DFT results

A sheet of Sb4As3Br3 (C2/m) (2 layers) was studied in r2SCAN+D3(BJ)-ATM, where its CBM depth below vacuum equals 4.97 eV.
A sheet of HfSSe (P3m1) (1 layer) was studied in PBE+D3(BJ), where its CBM depth below vacuum equals 4.97 eV.
Within HSE06@PBE, the (110) surface of AlSb (aluminium antimonide) (t_film = 13.2 Å) is found to have a CBM depth below vacuum of 3.86 eV. Measurements on it find an electron affinity of 3.65 eV (single crystal, (110) face, photoelectric threshold minus gap).
Within HSE06, the (001) surface of LiAlO2 (P41212) (7.8 Å film) is found to have a CBM depth below vacuum of 2.07 eV.